DFT results

Formula	Case	Functional	Hole mass (harmonic mean over directions) [m_e]	Energy relative to the unstrained cell [meV/atom]	Uniaxial stress, positive in tension [N/m]
SnGeSSe	nanosheet, ε = +2% along the shortest lattice translation, zero transverse strain	DFT-PBEsol	0.232	2.397	1.899